DFT results

At the r²SCAN level, Sr3Pt2Ga4 in C2/m shows a Sr 4d contribution to N(EF) in states per eV per Sr atom of 0.45, a Pt 5d contribution to N(EF) in states per eV per Pt atom of 0.24, a Ga 4s contribution to N(EF) in states per eV per Ga atom of 0.044 and a Ga 4p contribution to N(EF) in states per eV per Ga atom of 0.60.
According to r2SCAN+rVV10, La4P2Te in R-3m has a La 5d contribution to N(EF) in states per eV per La atom of 0.65, a La 4f contribution to N(EF) in states per eV per La atom of 0.066, a P 3p contribution to N(EF) in states per eV per P atom of 0.051, a Te 5s contribution to N(EF) in states per eV per Te atom of 0.001 and a Te 5p contribution to N(EF) in states per eV per Te atom of 0.060.
According to r²SCAN, BaSn in I4_1/amd has a real part of the dielectric function at 633 nm of 7.9 and an imaginary part of the dielectric function at 633 nm of 15.
At the r²SCAN level, Sr3SiP4 in Pnma shows a V/N of 25 Å³/atom.
According to r²SCAN, Gd2Bi2O7 in Fd-3m has an average QTAIM charge of Gd of 2.22 e, an average QTAIM charge of Bi of 2.20 e and an average QTAIM charge of O of -1.26 e.
At the r²SCAN level, La6CoAg2N in P21/c shows a ΔEf of -0.4 eV atom⁻¹.
According to r²SCAN, Ca4Rh7Sn6 in Im-3m has an average QTAIM charge of Ca of 1.37 e, an average QTAIM charge of Rh of -0.85 e and an average QTAIM charge of Sn of 0.08 e.
According to r²SCAN, La2MgIr3Ge4 in P-4m2 has a Fermi-level DOS including spin-orbit effects of 0.55 per eV per atom.
According to r²SCAN, La3Ni4Zn2 in C2/m has a ΔEf of -0.3 eV atom⁻¹.
At the r2SCAN+rVV10 level, Y4As2TeSe in P2/m shows a computed energy gap of 0.0 eV.
According to r²SCAN, barium bromapatite (Ba5(PO4)3Br) has a modulus of elasticity in shear of 30.9 GPa, a modulus of elasticity in tension of 79.9 GPa, a Poisson ratio (ν) of 0.29, a theoretical density of 4.87 g/cm³, a bulk modulus under hydrostatic loading of 63.9 GPa and an A^U of 0.08.
At the r2SCAN+rVV10 level, Ba2CaSb2 in Ibam shows an average QTAIM charge of Ba of 1.31 e, an average QTAIM charge of Ca of 1.33 e and an average QTAIM charge of Sb of -1.98 e.
According to r²SCAN, La4Ag2GaAl in R-3m has an average QTAIM charge of La of 1.25 e, an average QTAIM charge of Ag of -1.09 e, an average QTAIM charge of Ga of -1.57 e and an average QTAIM charge of Al of -1.26 e.
According to r²SCAN, ZrTa2Ir2Ga2 in R-3m has an electronic density of states at the Fermi level N(EF) of 0.20 per eV per atom.
According to r²SCAN, Ca2MnNi3Ge4 in P-4m2 has a bulk modulus of 96 GPa.
At the r²SCAN level, Sc2PtSi in Amm2 shows a ρλ along the worst axis of 77.6 ×10⁻¹⁶ Ω m².